DFT results

compound & space group & system & theory & work function Φ [eV] & experiment \\
\hline
TaGe2 & P6222 & (0001) surface, 11.4 Å film & vdW-DF-cx & 4.50 & - \\
dhcp K (101̄0) surface & P6₃/mmc & 8.2 Å film & PBEsol & 2.42 & K (bcc, Im-3m): work function 2.22 eV (photoelectric) \\
Ta₃Ge₅Si (001) surface & C2 & 20.3 Å film & r2SCAN & 4.51 & - \\
Ni₃Pt₂ (100) surface & C2/m & 11.2 Å film & PBEsol & 5.12 & - \\